{"formula": "Au5Ba2Cs", "sg": "Cmcm", "case": "(010) surface plane", "xc": "r²SCAN", "surface energy per unit area [J/m^2]": 0.06}
{"formula": "C3Nb4Sb2", "sg": "R-3m", "xc": "r2SCAN+rVV10", "average volume per atom [Å^3/atom]": 16.0}